With r2SCAN, we obtain for Li3PS2Se2 (Fmm2) a theoretical smallest direct gap of 2.201 eV.
Calculations on PbCd₂S₃ (No. 9) (under uniaxial strain of -3.6% in the [010] direction, other dimensions fixed) with RPBE (remark: doubtful) yield a hole mass (harmonic mean over directions) of 0.997 m_e.